Computed values

β-gallium sesquioxide in No. 12, rhenium at the gallium position, charge +2, spin 1, on the Ga site with 6 O at a mean 2.00 Å, about C1 symmetry, nucleus: Ga with 6 O at 1.90 to 2.18 Å, 3.14 Å from the atom with the most spin by DD-PBE0 on HSE06 geometries → C_Q(⁶⁹Ga) 12.5 MHz, atomic spin population (Voronoi partitioning) 0.011 electrons